Formula  Symmetry  Theory  Real part of the dielectric function at 633 nm  Imaginary part of the dielectric constant at a wavelength of 633 nm
Mg2ZrPd8  C2/m  r²SCAN  -0.89  24
LaTiSn3  P6_3/mmc  r²SCAN  8.9  32
LaPtAuSn2  P2_1/m  r²SCAN  1.3  17
WPt3  Pmmn  r²SCAN  16  38